## ordered In0.75Ga0.25Te0.5Se0.5 (Pm), 2D form, 1L
HSE06+D3 results
remark: doubtful
valence band maximum below the vacuum level: 6.09 eV